First-principles data

r2SCAN+D3(BJ) predicts that RbScF2BrCl [I4/mmm] has a static dielectric constant of 6.9.
MACE-MPA-0 (machine-learned potential) gives ordered CsCuTe0.5Se0.5 [Pm, no. 6] a volume of 40.7 Å³/atom.
HISS predicts that Cu3Hg2Ir [R-3m, no. 166] has a density of states within about 0.4 eV of the Fermi level of 0.264 states/eV per atom.
GGA-PBEsol gives Cu2HgSSe3Si [Cm, no. 8] a lowest optical phonon at the zone centre (negative if imaginary) of 34.24 cm⁻¹.
r²SCAN gives CaO2 [C2/c] (remark: without LO-TO splitting) a highest zone-center phonon frequency of 893 cm-1.
GGA-PBEsol predicts that LaLuPS [R3m, no. 160] (remark: without LO-TO splitting) has a highest zone-center phonon frequency of 310 cm-1.
r2SCAN+SOC predicts that wolframite InTaO4 [P2/c] (+0.5% uniaxial strain along [010]) has an energy relative to the unstrained cell of 0.159 meV/atom and a uniaxial stress, positive in tension of 0.845 GPa.
GGA-PBEsol gives Sc3Al4Ge2 [P-62m] a bulk modulus of 92 GPa.
GGA-PBEsol predicts that Mg4Pt2SnGe [P-6m2] has a bulk modulus of 95 GPa.
vdW-DF3-opt2 predicts that GeP2 [Pa-3] has a lowest optical phonon at the zone centre (negative if imaginary) of 86.68 cm⁻¹.
GGA-PBEsol predicts that O3SiSn [R-3, no. 148] has a bulk modulus of 49 GPa.
HSE gives Cu4O4SSc4Se3 [P4mm, no. 99] a calculated smallest direct gap of 2.452 eV.
rVV10 predicts that Sc2Si [P-3m1, no. 164] (remark: without LO-TO splitting) has a highest zone-center phonon frequency of 325 cm-1.
AM05 predicts that CHf2N2Ti6Zr [Cm, no. 8] has a density of states within about 0.4 eV of the Fermi level of 0.676 states/eV per atom and an energy of mixing from Zr3Ti6CN2 and Hf3Ti6CN2 in the C2/m structure of 1.807 meV/atom.
r²SCAN gives HfGe2 (hafnium digermanide) [Cmcm, no. 63] (+1.5% biaxial strain in the (001) plane, other dimensions held) (remark: without LO-TO splitting) a highest zone-center phonon frequency of 227 cm-1.
GGA-PBEsol predicts that Cu2SnTe3 [Imm2, no. 44] (+1% biaxial strain in the (010) plane) has a lowest optical phonon at the zone centre (negative if imaginary) of 46.33 cm⁻¹.
r2SCAN+rVV10 gives PtS3Se5Zr3 [P3m1, no. 156] a formation energy of -1.37 eV/atom.
GGA-PBEsol gives HfNZr2 [C2, no. 5] (-1% uniaxial strain along [100]) a density of states within about 0.2 eV of the Fermi level of 0.597 states/eV per atom, an energy relative to the unstrained cell of 0.945 meV/atom and a uniaxial stress, positive in tension of -1.696 GPa.
PBE0+SOC predicts that PbTa2O6 (lead metatantalate) [C2/m, no. 12] has a calculated band gap of 4.70 eV.
DD-r2SCANH predicts that BaSO3 (barium sulphite) [P2_1/m, no. 11] (on the lattice of BaSeO3) has a calculated smallest direct gap of 7.606 eV.
HISS predicts that HfZrNiS4 [Cm] (+1% biaxial strain in the (001) plane) has a calculated smallest direct gap of 1.241 eV, an energy relative to the unstrained cell of 1.932 meV/atom and a mean in-plane stress, positive in tension of 1.595 GPa.
r²SCAN predicts that ordered Nb0.5Ta0.5C [R-3m, no. 166] has a density of states within about 0.2 eV of the Fermi level of 0.329 states/eV per atom, a mean Fermi velocity of 7.681 10⁵ m/s, a Drude plasma energy (mean over directions) of 7.221 eV, a Drude plasma energy (in the basal plane) of 7.465 eV, a Drude plasma energy (along c) of 6.708 eV and a resistivity times mean free path, ρλ (mean over directions) of 8.135 10⁻¹⁶ Ω m².
HSE gives Ta5Pt [Cmmm] a formation energy of -0.28 eV/atom.
HLE17 predicts that Al2Se2Te [I41md] (-4.5% uniaxial strain along [100]) has a calculated smallest direct gap of 2.988 eV.